Simulation summary

ordered PbSe$_{0.5}$S$_{0.5}$ (space group R$\bar{3}$m), m/n superlattice, m = 1, n = 1; WC; volume: 27.5 Å³/atom
Ta$_{4}$VW (space group Pmmm), m/n superlattice, m = 2, n = 2; MS-B86bl; density of states within about 0.4 eV of the Fermi level: 1.223 states/eV per atom
rubidium tetrachloromanganate(II) (space group I4/mmm); DFT (PBEsol) (remark: not the ground state); largest spin moment on one atom: 4.424 μB; magnetocrystalline anisotropy (positive for an easy axis): -0.004 meV/atom; magnetocrystalline anisotropy per volume (positive for an easy axis): -0.024 MJ/m³; orbital moment of the most magnetic element: 0.002 μB; vs measured: ordered moment = 4.4 μB (tetragonal, for Mn, 4.2 K)
PdAl (space group Pnma); HSEsol+SOC; computed band gap: 0.00 eV